First-principles data

## Pd₁₄ZnAl (No. 123), substitutional Pt on the Pd site (site 1 of 5), 1/28 substitution
SevenNet-l3i5 (machine-learned potential) results
substitution energy: 0.0 eV